| compound | space group | method | remark | B/G | longitudinal sound velocity [km s⁻¹] | shear sound velocity [km s⁻¹] | average sound velocity [km s⁻¹] | Debye temperature θ_D [K] | minimum lattice thermal conductivity [W/mK] |
|---|---|---|---|---|---|---|---|---|---|
| GaMn3 | No. 225 | r²SCAN | metallic, and in good metals electrons carry most of the heat | 2.23 | 4.72 | 2.50 | 2.79 | 340 | 0.90 |
| ZnBa2As2 | No. 36 | r²SCAN+rVV10 | - | 1.73 | 3.51 | 2.01 | 2.23 | 210 | 0.42 |